Calculated properties

compound; case; functional; remark; Hf 4f7/2 core ionization energy (relative to the vacuum level of the surface with no adsorbate, calibrated using one experimental peak) [eV]
F-terminated amorphous HfO₂ (6.7 F nm⁻²); "surface Hf atom (bonded to 6 O, and to F of the adsorbate; 3.8 Å below the adsorbate-free surface's top heavy atom; one of 2 alike) beside reacted NF3 (split into NO (with O from the slab, with no bond to the surface) and 3 × F (on Hf)), coverage 0.84 per nm²"; r²SCAN ΔSCF on r²SCAN+rVV10 geometries; "its lab check passed, but had no case like this; one small patch, and a learned potential made the glass; the surface is metastable, as it has a lower form; its calibration, in a metal, may not carry over; other products may be lower; less sure for a transition metal in a compound"; 22.47